monoclinic hafnium oxide (P2₁/c), Ta_Hf–Y_Hf center, charge +1, spin 1/2, about C1 symmetry, nucleus: O with 2 Hf at 2.14 to 2.15 Å and 1 Y at 2.37 Å, with the most spin
functional: DD-PBE0 on HSE06 geometries
Fermi contact hyperfine coupling a_iso of ¹⁷O: -41.5 MHz
A_dip(¹⁷O) (A∥ = A_iso + 2A_dip): -116 MHz
¹⁷O nuclear quadrupole coupling e²Qq/h: -13.9 MHz
spin density integrated over the atom's Voronoi cell: 0.775 electrons

θ-alumina (C2/m), F_O–Ga_Al center, charge 0, spin 1/2, on the Al site with 4 O at a mean 1.77 Å and the O site with 3 Al at a mean 1.83 Å, about Cs symmetry, nucleus: O with 1 Ga at 1.89 Å and 3 Al at 1.89 to 1.92 Å, 1.89 Å from the atom with the most spin
functional: HSE
remark: this charge is never the stable one
Fermi contact hyperfine coupling a_iso of ¹⁷O: -130 MHz
A_dip(¹⁷O) (A∥ = A_iso + 2A_dip): -14.3 MHz
¹⁷O nuclear quadrupole coupling e²Qq/h: -0.92 MHz
quadrupole asymmetry parameter: 0.32
spin density integrated over the atom's Voronoi cell: 0.093 electrons
s-orbital spin population in the atom's PAW sphere: 0.014 electrons